DFT results

When BuSH adsorbed on bare Cu2O(111) (molecularly adsorbed at 0.81 per nm²) is calculated with r2SCAN+rVV10, the deformation energy of the substrate is 0.39 eV, the ΔE_def of the adsorbate is 0.10 eV, the adsorbate-slab interaction energy, excluding deformation energies is -2.32 eV and the ΔE_c,nl on adsorption (nonlocal dispersion term) is -0.47 eV.